We ran DFT (r2SCAN) on BaLaPt2As2 (space group P-3m1, #164) and found that its volume is 24 Å³/atom.

We ran DFT (r2SCAN) on Ni14CuIn (space group Amm2) and found that its plasma frequency is 5.10 eV, its rms Fermi velocity is 3.18 ×10⁵ m/s, its resistivity times mean free path is 8.42 ×10⁻¹⁶ Ω m², its lowest plasma frequency is 4.83 eV, its highest plasma frequency is 5.28 eV and its resistivity times mean free path along best axis is 7.15 ×10⁻¹⁶ Ω m².